crystal  symmetry  case  functional  remark  ΔE_sub [eV]
FeSi-type RuSi  -  Au_Si, 1 in every 16 substituted  BEEF-vdW  -  3.5
BaAg2SiSe2Te2  Fmm2  Br substituting for Se, 1 in 8  OFR2  doubtful: it includes the strain energy of another functional's geometry  0.5
cubic KTaO₃  -  Cd_K, 1 in every 8 substituted  vdW-DF3-opt2  doubtful: it includes the strain energy of another functional's geometry  3.7
Ti4Co  I4/m  Ir substituting for Co, 1 in 5  hybrid DFT (HSE06)  -  -2.3
U₂Co₂Al  #127  Mn_Co, 1 in every 12 substituted  hybrid DFT (HSE06)  doubtful: it includes the strain energy of another functional's geometry  1.1
TaW₂Mo₅  #139  tungsten-site vanadium, 1 in every 8 substituted  DFT (r2SCAN)  -  -0.3
Ba₂CuO₃  #71  Ta_Cu, 1 in every 5 substituted  hybrid DFT (HSE06)  -  -4.8
TiO₂-II  -  Ag_Ti, 1 in every 8 substituted  hybrid DFT (HSE06)  doubtful: it includes the strain energy of another functional's geometry  12.5
C38-type MnAlGe  -  Cu_Mn, 1 in every 8 substituted  hybrid DFT (HSE06)  doubtful  0.2
SrLaAg10  Pmmm  Zn substituting for Ag (site 2 of 5), 1 in 20  PET-OMAD-S (machine-learned potential)  -  -0.2
Zr4N3  P-1  P substituting for N (site 1 of 2), 1 in 12  SevenNet-l3i5 (machine-learned potential)  -  1.8
Ti₃NiS₆  #163  Hf_Ti (site 2 of 2), 1 in every 12 substituted  DFT-PBEsol  -  -0.2
Cu₂HgGeSSe₃  #8  Ag_Cu, 1 in every 8 substituted  MACE-MPA-0 (machine-learned potential)  -  0.3
Pd₃Ni  #12  Fe_Pd (site 1 of 3), 1 in every 24 substituted  N12  doubtful: it includes the strain energy of another functional's geometry  -0.4
In2Al4N5As  P3m1  indium-site erbium (site 2 of 2), substituted fraction x = 1/8  PET-OMat-S (machine-learned potential)  -  -3.0
Ir2Pt  P-3m1  Pd substituting for Pt, 1 in 9  hybrid DFT (HSE06)  -  0.1
Pt₂AgSn₄  #166  Al_Sn (4-fold site), 1 in every 16 substituted  r2SCAN-L  doubtful: it includes the strain energy of another functional's geometry  -0.7
cubic Laves phase ZrMo₂  -  zirconium-site vanadium, 1 in every 8 substituted  DFT-PBEsol  -  1.6
Cr₂₃C₆  #225  Mn_Cr (3-fold site), 1 in every 23 substituted  optB88-vdW  doubtful: it includes the strain energy of another functional's geometry  -0.1
Hf₃Ta₂NbC₆  #164  Sc_Hf (site 2 of 2), 1 in every 9 substituted  PET-OMat-S (machine-learned potential)  -  0.3
Sc₂GeTe  #160  Sb_Te, 1 in every 7 substituted  r2SCAN+SOC  doubtful: it includes the strain energy of another functional's geometry  1.1
2H-MoS₂  #194  Pt_Mo, 1 in every 8 substituted  optB88-vdW  doubtful: it includes the strain energy of another functional's geometry  4.5
Ag₇Al  #225  Tl_Al, 1 in every 4 substituted  DFT (r2SCAN)  -  0.5
HfGe2  C2/c  Zr substituting for Hf, 1 in 10  hybrid DFT (HSE06)  -  -0.5
NaLiBa₂H₆  #123  Mg_Na, 1 in every 4 substituted  DFT (r2SCAN)  -  0.2
Mg2SnSiN4  P21  As substituting for N (site 4 of 4), 1 in 16  DFT (r2SCAN)  -  2.4
TaNb₂W₄Mo  #47  niobium-site vanadium, 1 in every 8 substituted  hybrid DFT (HSE06)  -  0.1
zinc blende GaP  -  B_Ga, 1 in every 27 substituted  vdW-DF-C09  doubtful: it includes the strain energy of another functional's geometry  1.0
ScNi₂Zn₁₀  #2  Co_Ni, 1 in every 4 substituted  hybrid DFT (HSE06)  -  1.2
TaWMoP3  P-6m2  Zr substituting for Ta (site 1 of 2), 1 in 6  PET-OMat-S (machine-learned potential)  -  -0.6
spinel ZnGa2O4  Fd-3m  Se substituting for Zn, 1 in 4  DFT (r2SCAN)  -  5.6
Ta₂Mo₂SSe₇  #6  Bi_Se (site 4 of 7), 1 in every 14 substituted  optB88-vdW  doubtful: it includes the strain energy of another functional's geometry  2.2